DFT results

* FeCl<sub>2</sub>(10-14) surface, reaction Fe(hfac)* + Cl* + Hhfac(g) → Fe(hfac)2* + HCl(g) at a top Fe atom (originally bonded to 5 Cl), 1.50 nm² supercell: r2SCAN+rVV10 (remark: not checked against measurements) ΔE of ligand uptake 0.04 eV
* outward diffusion of P at the Si-terminated CoSi2(111) surface, 2.0 P atoms/nm², from its most stable site up to 2.58 Å deep to that on the surface: BEEF-vdW on rescaled rev-vdW-DF2 geometries (remark: not checked against measurements; the thin clean slab is slightly more stable with its upper planes slid; metastable, as a structure with a displaced host atom lies over 1 eV lower; the saddle leads to a state with a displaced host atom; not the effective barrier, as the route passes a lower minimum that would trap the atom) E<sub>TS</sub> − E<sub>IS</sub> without zero-point energy 0.12 eV
* amorphous indium zinc oxide with an atomic In:Zn ratio of 1:2, metal with a share of the trapped electrons at interstitial H (charge -1; with two electrons trapped on metals): r2SCAN ΔSCF (remark: not checked against measurements; a learned potential made the glass; without the cell's charged background, about 0.2 eV higher per unit of positive charge; most sites may ionize in a larger cell; most sites include a lasting rearrangement of the glass; most sites are probably less stable than at charge +1) average Zn 2p chemical shift at 16 zinc sites from the mean zinc binding energy in the defect-free film -0.04 eV, Zn 2p XPS binding-energy shift from the element's average in the defect-free film (lowest of 16 sites occupied by Zn) -0.77 eV, Zn 2p core-level binding energy shift relative to the Zn average in the defect-free film (maximum over 16 sites where the atom is Zn) 0.52 eV
* AlN (0001) face with adsorbed fluorine (F/top-layer Al atomic ratio = 0.75), surface Al atom (bonded to 3 N and F; 1.8 Å below the adsorbate-free surface's top heavy atom; one of 2 alike) beside reacted HBr (split into Br (on Al) and H (on F)), adsorption density 1.00 nm⁻²: PBEsol ΔSCF on r2SCAN+rVV10 geometries (remark: its lab check passed, but had no case like this; the slab has an unscreened polarization field; the slab's own field lowers the top's lines by roughly 0.55 eV against the substrate's; other products may be lower) Al 2p3/2 chemical shift referenced to the substrate's own Al 2p3/2 line 0.91 eV
* β-Si<sub>3</sub>N<sub>4</sub>(0001) (6.0 NH<sub>2</sub>/nm², 6.0 NH/nm²), surface N atom (bonded to 2 H and 2 Si; donating 2 H bonds to N; 1.4 Å below the adsorbate-free surface's top heavy atom) beside the adsorbed product of the step N-WCl4* + N2H4 → N-WCl3(NHNH2)* + HCl (earlier: WCl5 binds at N-H and loses Cl as HCl), adsorption density 0.67 nm⁻²: r2SCAN on r2SCAN+rVV10 geometries (remark: the product may have lower forms) ground-state Bader charge of N -1.85 e, final-state Bader charge of N, including the core-hole charge -1.55 e
* diamond-cubic Ge, substitutional mercury, at the measured lattice, charge 0, spin 1, about C3v symmetry, nucleus: Ge with 3 Ge at 2.43 Å and 1 Hg at 2.50 Å, 2.5 Å from the atom with the most spin: DD-PBE0 on HSE06 geometries (remark: the ground state is unsure; probably depends on the cell's size; sensitive to the k-mesh; rough, as it's sensitive to the k-mesh; the isotropic part lacks core polarization) ⁷³Ge isotropic HF parameter a 3.58 MHz, anisotropic ⁷³Ge hyperfine coupling constant b (A∥ = a + 2b) 0.20 MHz
* Si(110):H (1 H per top Si), etch step (*Si)(*SiH)2SiI + I2(g) → (*Si)(*SiH)SiI2 + *SiHI (I2 breaking the Si-Si chain bond), cell area 1.25 nm²: transition-state theory on RPBE//r2SCAN+rVV10 (remark: r2SCAN+rVV10 missed its lab check on barriers; a lower path may exist) log10(r/s⁻¹) for barrier crossing per vacant site from the gas at 1 Torr and 25 °C -49.3, log10(r/s⁻¹) for barrier crossing per vacant site from the gas at 1 Torr and 250 °C -27.6, log10(r/s⁻¹) for barrier crossing per vacant site from the gas at 1 Torr and 600 °C -16.0
* rutile GeO<sub>2</sub> [P4<sub>2</sub>/mnm, tetragonal], chromium-for-germanium substitution, charge +1, spin 1/2, about D2h symmetry, nucleus: O with 1 Cr at 1.88 Å and 2 Ge at 1.91 Å, 1.88 Å from the atom with the most spin, mean of 2 alike: HSE06 principal component of A(¹⁷O) with the smallest absolute value -1.43 MHz, principal component of A(¹⁷O) with the second-largest magnitude 4.10 MHz, principal component of A(¹⁷O) with the largest absolute value 6.42 MHz, core-polarization contribution to the ¹⁷O isotropic hyperfine coupling constant -4.89 MHz
* hydroxylated hexagonal La2O3(0001), with 10.0 OH per nm², N atom (in C6H19N3OTa; bonded to 2 C and Ta; accepting an H bond from O; one of 2 alike) of the adsorbed product of the step O-Ta(NMe2)4* + H2O → O-Ta(NMe2)3(OH)* + HNMe2 (earlier: Ta(NMe2)5 binds at O-H and loses NMe2 as HNMe2), coverage 0.83 per nm²: HSE06 ΔSCF on r2SCAN+rVV10 geometries (remark: its lab check passed, but had no case like this; one of several forms of this termination; the surface is metastable, as it has a lower form; the product may have lower forms; a little less sure, as it converged slowly) N 1s binding energy (referenced to the vacuum level of the adsorbate-free surface, calibrated to one measured line) 401.42 eV
* amorphous phase of In-Ga-Zn-O with 5:1:6 cation stoichiometry, O atom (bonded to 4 In; 3.20 Å from the defect) at an O vacancy with one H 2.1 Å away (charge -1; as H on metal; the missing O was bonded to 2 In and 2 Zn; the metals nearest to the vacant site are In at 1.4 Å, Zn at 2.2 Å, Zn at 2.6 Å, Zn at 2.7 Å and In at 2.7 Å): LAK on r2SCAN geometries (remark: such values missed their lab check; a learned potential made the glass; the structure isn't a minimum in HSE06; it may ionize in a larger cell; metals trap two of the electrons, and in HSE06 such forms are almost never as stable as charge +1) ¹⁷O quadrupole coupling C_Q (eQV_zz/h) 4.04 MHz
* amorphous phase of In-Ga-Zn-O with 1:1:4 cation stoichiometry, H atom (neighbours Zn at 1.75 Å (which has 2 O), In at 1.88 Å (5 O); nearest O at 2.55 and 2.62 Å) at an O vacancy holding one H (charge -1; as H on metal; the missing O was bonded to 1 In and 2 Zn; nearest metals Zn at 1.6 Å, Zn at 1.8 Å, In at 1.8 Å, In at 2.8 Å and Zn at 2.8 Å): LAK on r2SCAN geometries (remark: such values missed their lab check, which had only other elements; a learned potential made the glass; metals trap two of the electrons, and in HSE06 such forms are almost never as stable as charge +1) C_Q (e²qQ/h) of ²H 0.045 MHz, electric-field-gradient (EFG) asymmetry η 0.58
* stibnite Sb2S3 [Pnma], Cr on Sb's site, on the 4c site with 5 S neighbours at a mean 2.70 Å: DD-RSH-CAM (remark: this method missed its lab check) most positive thermodynamically stable charge state 0.00 e
* amorphous InGaZnO4, Ga atom (neighbours O at 1.86, 1.90 and 1.90 Å; H at 1.54 Å; nearest metal Ga at 3.16 Å; 1.54 Å from the defect) at an O vacancy with one H 2.3 Å away (charge -1; as H on metal; the missing O was bonded to 1 In and 2 Ga; the metals nearest to the vacant site are Ga at 1.5 Å, Zn at 1.6 Å, Zn at 2.3 Å, Ga at 2.5 Å and Ga at 3.0 Å): HSE06 on r2SCAN geometries (remark: such values missed their lab check; a learned potential made the glass; metals trap two of the electrons, and in HSE06 such forms are almost never as stable as charge +1) ⁷¹Ga quadrupole coupling constant (C_Q) -27.7 MHz, electric-field-gradient (EFG) asymmetry η 0.34
* gas-phase dissociation Pt(vtms)(CO)2 → Pt(CO)2 + SiMe3(vinyl), vtms: vinyltrimethylsilane: ωB97M-V//ωB97X-D3(BJ) (remark: not checked against measurements) bond cleavage energy at 0 K 1.30 eV
* (101) face of α-cristobalite (SiO<sub>2</sub>) bearing 4.9 single silanols (≡Si–OH) per square nanometre, reaction O-InMe2* + H → O-InMe* + CH4 (ligand's removal by a hydrogen atom; following O-H* + InMe3 → O-InMe2* + CH4; the grafted In is bonded to one O and one OH of the surface), cell area 1.63 nm²: transition-state theory on HSE06-D3(BJ)//r2SCAN+rVV10 with a ωB97M-V cluster correction (remark: not checked against measurements; a lower path may exist; an electron probably moves, or a bond changes, on adsorption; the surface has already gained unpaired spins; this method's largest rise lies between other states) decadic logarithm of the unimolecular rate constant (s⁻¹) for reaction of the adsorbed complex at 100 °C 11.2, decadic logarithm of the unimolecular rate constant (s⁻¹) for reaction of the adsorbed complex at 200 °C 11.4, decadic logarithm of the unimolecular rate constant (s⁻¹) for reaction of the adsorbed complex at 300 °C 11.6
* antiparallel bilayer CaBr<sub>2</sub> (CdI<sub>2</sub> structure) in AbC AcB stacking, stacking listed bottom to top, anions in uppercase: rev-vdW-DF2 with spin-orbit coupling (remark: not checked against measurements) mean on-site electrostatic potential of the top layer with respect to that of the bottom layer -33.0 mV
* H-loss channel forming SbH(NiPr<sub>2</sub>)⁻ in DEA to gaseous SbH<sub>2</sub>(NiPr<sub>2</sub>): ωB97M-V//ωB97X-D3(BJ) (remark: not checked against measurements) thermodynamic threshold (T = 0 K) 1.46 eV
* oxidation of the Si-Si bond in the silicon cluster model SiH(SiH<sub>3</sub>)<sub>2</sub>-SiH<sub>3</sub> by aqueous H<sub>2</sub>O<sub>2</sub>/HCl, 3 extra explicit H2O, preassociated etchant at 1 mol/L, concerted oxidation: ωB97M-V/C-PCM//B3LYP-D4 (remark: this method missed its lab check; the change with temperature is unreliable; another saddle is lower in this method) decadic logarithm of the Eyring–Polanyi rate per bond in s⁻¹ at 80 °C with the pre-formed etchant complex at 1 mol dm⁻³ -11.5
* reaction HCl* → Cl* + H* on Ru/Si-terminated CsCl-type RuSi(110) precovered with 6.2 P per nm², supercell area of 0.97 nm²: harmonic transition-state theory on RPBE//rev-vdW-DF2 (remark: the surface itself rearranges) log10 k<sub>b</sub> (s⁻¹ per site, unit coverages) at 300 °C 7.2
* Cl diffusion along the coherent interface of Rh(111) with Ru(0001), 1:1 interface supercell, azimuthal rotation 0°, misfit strain of -0.6% and -0.6% taken up by Ru: r2SCAN (remark: this method missed its lab check; an idealized interface) activation energy for diffusion along [-101] (including any defect formation energy) 2.65 eV, activation energy for diffusion along [1-21] (including any defect formation energy) 2.65 eV, activation energy in the easiest direction minus the bulk value -0.08 eV, lowest grain-boundary diffusion activation energy relative to bulk, including the segregation energy -0.20 eV
* C vacancy near the SiO<sub>2</sub>/4H-SiC(1-100) interface, 1.2 Å into the 4H-SiC from interface 2, at a site bonded to 4 Si, Fermi level at the VBM of 4H-SiC, against graphite: HISS (remark: one site in one model; not checked against measurements) defect formation energy E<sub>f</sub> for q = +1 3.13 eV, defect formation energy E<sub>f</sub> for q = 0 4.87 eV, defect formation energy E<sub>f</sub> for q = -1 8.26 eV
* alpha-OSn [P4/nmm, tetragonal], yttrium–yttrium defect pair (Y<sub>Sn</sub>–Y<sub>Sn</sub>), charge +2, atom: Y with 5 O at 2.12 to 2.25 Å, part of the defect: r2SCAN ΔSCF (remark: such values missed their lab check, which had only other elements; less sure, as charge may have moved towards the hole) ΔE<sub>B</sub>(Y 3d) relative to Y_Sn (q = +1) -0.55 eV, core-hole screening contribution to the Y 3d binding-energy shift with respect to substitutional Y_Sn with charge +1 0.42 eV
* amorphous In-Ga oxide (In:Ga = 2:1), In atom (bonded to 5 O; to 6 O without the defect; 2.40 Å from the defect) at an O vacancy holding one H (charge +1; as H on metal; the missing O was bonded to 2 In and 1 Ga; nearest metals Ga at 1.9 Å, In at 2.1 Å, In at 2.4 Å, Ga at 3.0 Å and In at 3.1 Å): LAK on r2SCAN geometries (remark: such values missed their lab check, which had only other elements; a learned potential made the glass) ¹¹⁵In quadrupolar coupling constant C_Q -208 MHz
* amorphous phase of In-Ga-Zn-O with 5:1:3 cation stoichiometry, In atom (with a share of the trapped electrons; neighbours O at 2.13, 2.17, 2.31 and 2.51 Å; nearest metal In at 2.84 Å; 1.59 Å from the defect) at an O vacancy holding one H (charge -1; as H on metal; the missing O was bonded to 2 In and 2 Zn; nearest metals In at 1.6 Å, In at 2.0 Å, Zn at 2.1 Å, Zn at 3.2 Å and Zn at 3.5 Å): LAK on r2SCAN geometries (remark: such values missed their lab check, which had only other elements; a learned potential made the glass; metals trap two of the electrons, and in HSE06 such forms are almost never as stable as charge +1) ¹¹⁵In quadrupolar coupling constant C_Q 285 MHz, electric-field-gradient (EFG) asymmetry η 0.82